Computed values

MACE-MPA-0 (machine-learned potential) predicts that K<sub>2</sub>TaVO<sub>6</sub> (P4/mmm, tetragonal) has a modulus of rigidity (Hill average) of 113.5 GPa, a Hill-averaged Young's modulus of 280.0 GPa, an elastic constant C<sub>11</sub> of 361.7 GPa, an elastic constant C<sub>12</sub> of 79.52 GPa, an elastic constant C<sub>13</sub> of 80.67 GPa and an elastic constant C<sub>33</sub> of 370.3 GPa. r2SCAN+rVV10 gives 2H-WTe<sub>2</sub> (P6<sub>3</sub>/mmc, hexagonal) a modulus of rigidity (Hill average) of 32.35 GPa, a Hill-averaged Young's modulus of 76.66 GPa, an elastic constant C<sub>11</sub> of 139.1 GPa, an elastic constant C<sub>12</sub> of 28.19 GPa and an elastic constant C<sub>13</sub> of 11.38 GPa. Measurements on WTe2 (Pmn21) find a Young's modulus of 149.1 GPa (monolayer).